aqueous [TaO(C2H3O2)2(OH)2(H2O)]⁻, distorted octahedral, singlet, ligand bound by 2 carboxyl O; ligand, in any protonation state: acetate by ωB97M-V/SMD//B3LYP-D4 with no outer waters → E_HOMO -10.306 eV, LUMO energy (may be a diffuse state) 0.843 eV, gas-to-solution transfer energy (continuum solvent model) -275.7 kJ mol⁻¹, molecular dipole moment referenced to the center of mass 10.10 D
aqueous species Ce(C4H4O4)(H2O)8⁺, capped square antiprismatic, doublet, ligand bound by 1 carboxyl O; ligand, in any protonation state: succinate by ωB97M-V/SMD//B3LYP-D4 with no outer waters → E_HOMO -8.936 eV, LUMO energy (may be a diffuse state) 0.343 eV, gas-to-solution transfer energy (continuum solvent model) -481.0 kJ mol⁻¹, molecular dipole moment referenced to the center of mass 19.17 D